Simulation summary

Task: estimate the r²SCAN on r²SCAN+rVV10 geometries result for a C atom (in C5H5F3O2; bonded to O and 2 C, and to C of the surface) of reacted trifluoroacetylacetone (enol) (turned into C6H8F3O2 (with CH3 from the slab, on Si)) on α-cristobalite SiO2(101) with 2.4 OSiMe3 and 2.4 OH per nm² (coverage 0.61 per nm²) (remark: one of several forms of this termination; other products may be lower).
Answer: Bader effective charge of carbon in the ground state 0.53 e, Bader atomic charge q(C) in the core-hole final state, hole charge counted -0.51 e and extra electrons in the adsorbate's Bader volumes with the core hole relative to the ground state (overestimate of charge transfer) 0.58

Q: What does r²SCAN on r²SCAN+rVV10 geometries give for a C atom (bonded to 2 H, and to Cl and Si of the surface) of intact adsorbed CH2 on Si(100)-(2×1):Cl with Cl–Si–Si–Cl dimers (at a coverage of 0.85/nm²) (remark: at best metastable, as a reacted form is lower)?
A: The Bader effective charge of carbon in the ground state is -0.53 e.

Q: What does r²SCAN on r²SCAN+rVV10 geometries give for a C atom (in a molecule with no bond to the surface; bonded to 3 H and N; one of 6 alike) of intact adsorbed SiH(NMe2)3 on β-Si3N4(0001) with 6.0 NH2 and 6.0 NH per nm² (coverage 0.67 per nm²)?
A: The Bader effective charge of carbon in the ground state is 0.44 e, the Bader atomic charge q(C) in the core-hole final state, hole charge counted is -0.77 e, the extra electrons in the adsorbate's Bader volumes with the core hole relative to the ground state (overestimate of charge transfer) is 0.07 and the peak-to-peak variation of the initial-state carbon 1s shift among like atoms is 0.26 eV.

Q: What does r²SCAN on r²SCAN+rVV10 geometries give for a C atom (in CH3In; bonded to 3 H and In) of reacted InMe3 (split into CH3In (on Cu) and 2 × CH3 (on Cu)) on adsorbate-free Cu (100) facet (at a coverage of 0.99/nm²) (remark: other products may be lower; a charge-transfer final state, so the main line may lie higher)?
A: The Bader atomic charge q(C) in the core-hole final state, hole charge counted is -1.20 e and the extra electrons in the adsorbate's Bader volumes with the core hole relative to the ground state (overestimate of charge transfer) is 0.86.

Task: estimate the r²SCAN on r²SCAN+rVV10 geometries result for a C atom (bonded to H, 2 C and Hf; one of 8 alike) of intact adsorbed Hf(MeCp)2Me(OMe) on amorphous Al2O3 surface with OH at an areal density of 7.2 nm⁻² (at a coverage of 0.45/nm²) (remark: one small patch, and a learned potential made the glass; the surface is metastable, as it has a lower form; a bond of the surface opens).
Answer: Bader effective charge of carbon in the ground state -0.22 e, Bader atomic charge q(C) in the core-hole final state, hole charge counted -1.29 e, extra electrons in the adsorbate's Bader volumes with the core hole relative to the ground state (overestimate of charge transfer) 0.07 and peak-to-peak variation of the initial-state carbon 1s shift among like atoms 0.26 eV

Q: What does r²SCAN on r²SCAN+rVV10 geometries give for a C atom (in C4H13N2Si; bonded to 3 H and N; 4.1 Å above the adsorbate-free surface's top heavy atom; one of 3 alike) of the adsorbed product of the step O-H* + SiH(NMe2)3 → O-SiH(NMe2)2* + HNMe2 on hydroxylated anatase TiO2(001) at a terminal OH coverage of 4.7 nm⁻² (at a coverage of 0.78/nm²) (remark: the real surface's full reconstruction is left out; the product may have lower forms)?
A: The Bader effective charge of carbon in the ground state is 0.35 e, the Bader atomic charge q(C) in the core-hole final state, hole charge counted is -0.74 e, the extra electrons in the adsorbate's Bader volumes with the core hole relative to the ground state (overestimate of charge transfer) is 0.10 and the peak-to-peak variation of the initial-state carbon 1s shift among like atoms is 0.26 eV.

Q: What does r²SCAN on r²SCAN+rVV10 geometries give for a C atom (bonded to 3 H and N; C-N 1.45 Å; one of 7 alike) of intact adsorbed Zr(NMe2)4 on clean monoclinic HfO2(-111) slab (at a coverage of 0.76/nm²)?
A: The Bader effective charge of carbon in the ground state is 0.39 e, the Bader atomic charge q(C) in the core-hole final state, hole charge counted is -0.75 e, the extra electrons in the adsorbate's Bader volumes with the core hole relative to the ground state (overestimate of charge transfer) is 0.16 and the peak-to-peak variation of the initial-state carbon 1s shift among like atoms is 0.23 eV.

Q: What does r²SCAN on r²SCAN+rVV10 geometries give for a C atom (bonded to 3 H and C; one of 2 alike) of intact adsorbed AlMe2(OiPr) on clean (10-10) surface of GaN (at a coverage of 1.01/nm²) (remark: at best metastable, as a reacted form is lower)?
A: The Bader effective charge of carbon in the ground state is -0.02 e, the Bader atomic charge q(C) in the core-hole final state, hole charge counted is -1.12 e and the extra electrons in the adsorbate's Bader volumes with the core hole relative to the ground state (overestimate of charge transfer) is 0.11.

Q: What does r²SCAN on r²SCAN+rVV10 geometries give for a C atom (in C8H24N4Ta; bonded to 3 H and N; one of 8 alike) of the adsorbed product of the step N-H* + Ta(NMe2)5 → N-Ta(NMe2)4* + HNMe2 on NH-terminated TiN(111) (1 ML of NH on the sites of the next N layer) (at a coverage of 1.08/nm²) (remark: an idealized termination; the product may have lower forms)?
A: The Bader effective charge of carbon in the ground state is 0.34 e and the peak-to-peak variation of the initial-state carbon 1s shift among like atoms is 0.36 eV.

Q: What does r²SCAN on r²SCAN+rVV10 geometries give for a C atom (in C11H24N3Zr; bonded to 3 H and N; one of 6 alike) of reacted ZrCp(NMe2)3 (turned into C11H24N3Zr (with H from the slab, on O)) on Si0.5Ge0.5(100), with OH on each dimer's Si and H on its Ge, on alternate sides of the row (coverage 0.82 per nm²) (remark: one random arrangement of the alloy; other products may be lower)?
A: The Bader effective charge of carbon in the ground state is 0.38 e, the Bader atomic charge q(C) in the core-hole final state, hole charge counted is -0.72 e, the extra electrons in the adsorbate's Bader volumes with the core hole relative to the ground state (overestimate of charge transfer) is 0.12 and the peak-to-peak variation of the initial-state carbon 1s shift among like atoms is 0.69 eV.

Task: estimate the r²SCAN on r²SCAN+rVV10 geometries result for a C atom (in C2H6AlO; bonded to 2 H, C and Al) of the adsorbed product of the step O-AlEt2* + H2O → O-AlEt(OH)* + C2H6 (earlier: AlEt3 monomer binds at O-H and loses Et as C2H6) on amorphous InGaZnO4 surface with OH at an areal density of 6.9 nm⁻² (at a coverage of 0.86/nm²) (remark: one small patch, and a learned potential made the glass; the surface is metastable, as it has a lower form; the product may have lower forms).
Answer: Bader effective charge of carbon in the ground state -0.62 e, Bader atomic charge q(C) in the core-hole final state, hole charge counted -1.29 e and extra electrons in the adsorbate's Bader volumes with the core hole relative to the ground state (overestimate of charge transfer) 0.11

Q: What does r²SCAN on r²SCAN+rVV10 geometries give for a C atom (in C6H16HfN2; bonded to 3 H and C; one of 2 alike) of the adsorbed product of the step O-H* + O-Hf(NEtMe)3* → (O)2Hf(NEtMe)2* + HNEtMe (earlier: Hf(NEtMe)4 binds at O-H and loses NEtMe as HNEtMe) on hydroxylated (-111) surface of monoclinic ZrO2 with 4.5 bridging OH groups per nm² (at a coverage of 0.75/nm²) (remark: the product may have lower forms)?
A: The Bader effective charge of carbon in the ground state is 0.01 e, the Bader atomic charge q(C) in the core-hole final state, hole charge counted is -1.09 e, the extra electrons in the adsorbate's Bader volumes with the core hole relative to the ground state (overestimate of charge transfer) is 0.14 and the peak-to-peak variation of the initial-state carbon 1s shift among like atoms is 0.14 eV.